According to transition-state theory on optB88-vdW//r²SCAN+rVV10, the reaction [C2H3O2]* + MoF6 → F* + [C2H3O2]MoF5 at a full inhibitor layer of acetic acid (bound by AcOH + OH* → C2H3O2* + H2O; 3.4 per nm²), less one molecule per cell, on a-SiO2 (4.1 OH/nm²) (1.45 nm² cell, gas at 10 Pa) (remark: not checked against measurements; one patch of a glass that a learned potential made; the slab has a lower form; with estimated vibrations) has a Arrhenius activation energy of desorption of the gaseous product (400 °C) of 1.09 eV and a log10 of the rate constant of desorption of the gaseous product in s⁻¹ (400 °C) of 10.9.
At the transition-state theory on r²SCAN+rVV10 level, (cyclopentadienyl)tris(dimethylamido)hafnium adsorbed on AlN(0001), with NH2 on three in four of the top Al atoms and NH3 on the rest (1.00 nm² cell) (remark: not checked against measurements; the polar slab has an unscreened field) shows a Arrhenius activation energy of molecular desorption (250 °C) of 0.68 eV, a log10 of the prefactor of molecular desorption in s⁻¹ (250 °C) of 19.1, a log10 of the rate constant of molecular desorption in s⁻¹ (150 °C) of 11.0 and a log10 of the rate constant of molecular desorption in s⁻¹ (250 °C) of 12.6.
At the harmonic transition-state theory on RPBE//rev-vdW-DF2 level, the elementary step cyclo[C(CH2CH3)CH2CH2CH2CH]* → cyclo[C(CH2CH3)CH2CH2CHCH]* + H* on the Al/Ir-terminated IrAl(110) surface shows a log10 of the backward rate constant in s⁻¹ (300 °C, per site at unit coverages) of 5.5 and a log10 of the reaction probability per collision from the gas (300 °C) of -13.1.
According to r2SCAN meta-GGA, the P vacancy in zinc-blende AlP (charge +1) (remark: a lower structure may have been missed; this charge state may not be the stable one) has a distance from the vacant site to Al (the 4 nearest Al) of 2.34 Å.
According to B2GP-PLYP-D3(BJ)//ωB97X-D3(BJ), the gas-phase dissociative ionization e⁻ + IrBr(CO)3 → Ir(CO)3 + Br⁺ + 2 e⁻ (remark: not checked against measurements) has a thermochemical threshold energy at 0 K of 15.21 eV.
At the scalar-relativistic r²SCAN level, an isolated neutral P–Ir atom pair (lowest electronic state found, relative to the separate atoms) (remark: not checked against measurements; lacks spin-orbit coupling, which matters here) shows an interaction energy (0.9 Å apart) of 197.4 eV, an interaction energy (1 Å apart) of 120.9 eV, an interaction energy (1.1 Å apart) of 73.52 eV, an interaction energy (1.2 Å apart) of 43.81 eV, an interaction energy (1.3 Å apart) of 24.80 eV and an interaction energy (1.4 Å apart) of 12.77 eV.
According to harmonic transition-state theory on optB88-vdW//rev-vdW-DF2, the step BF* + H* → HF* + B* on the (110) facet of Mo (remark: the same calculation in rev-vdW-DF2 missed its lab check on barriers; only an estimate, as no saddle converged) has a log10 of the forward rate constant in s⁻¹ (200 °C, per site at unit coverages) of -14.8, a log10 of the forward rate constant in s⁻¹ (300 °C, per site at unit coverages) of -9.9, a log10 of the forward rate constant in s⁻¹ (400 °C, per site at unit coverages) of -6.4 and a log10 of the backward rate constant in s⁻¹ (300 °C, per site at unit coverages) of 7.7.
At the scalar-relativistic Hartree-Fock level, an isolated neutral Li–Te atom pair (lowest electronic state found, relative to the separate atoms) (remark: not checked against measurements) shows an interaction energy (0.8 Å apart) of 87.55 eV, an interaction energy (0.9 Å apart) of 56.43 eV, an interaction energy (1 Å apart) of 37.68 eV, an interaction energy (1.1 Å apart) of 25.98 eV, an interaction energy (1.2 Å apart) of 18.25 eV and an interaction energy (1.3 Å apart) of 12.85 eV.